Calculated properties

Ni2Ag2SnSb (P4mm) was studied in r²SCAN (remark: without LO-TO splitting), where its maximum zone-center phonon frequency (no LO-TO splitting) equals 199 cm-1.
half-Heusler NbRuSb was studied in HSEsol, where its computed minimum direct energy gap equals 2.305 eV.